Simulation summary

## Zn5HgTe6 [P31m]
HSE06 results
remark: doubtful: it includes the strain energy of another functional's geometry
mixing energy relative to ZnTe and HgTe in the P63mc structure: 2.293 meV per atom